Computed values

SrAuP (I-4m2); GGA-PBEsol; lattice parameter a 4.277 angstrom; cell parameter along the c axis 14.83 angstrom; calculated density 7.728 g/cm3; average nearest-neighbour interatomic distance 2.671 angstrom
Si4CSn3 (Cm), at 1.5 GPa; r²SCAN; lattice parameter a 12.78 angstrom; b-axis lattice constant 3.907 angstrom; cell parameter along the c axis 6.926 angstrom; calculated density 4.670 g/cm3; average nearest-neighbour interatomic distance 2.235 angstrom; smallest first-neighbour distance of carbon 1.897 angstrom
RuZrNbN2 (R3m), -2% uniaxial strain along [0001]; r²SCAN; lattice parameter a 3.150 angstrom; cell parameter along the c axis 21.54 angstrom; calculated density 8.429 g/cm3; average nearest-neighbour interatomic distance 2.139 angstrom; smallest first-neighbour distance of ruthenium 2.022 angstrom; longest Ru–X distance (X = first-shell neighbor) 2.022 angstrom
TaTi2Se6 (C2/m); r2SCAN+D3(BJ); lattice parameter a 16.18 angstrom; b-axis lattice constant 3.519 angstrom; cell parameter along the c axis 7.479 angstrom; calculated density 6.161 g/cm3; average nearest-neighbour interatomic distance 2.551 angstrom; β (conventional cell) 108.1 degrees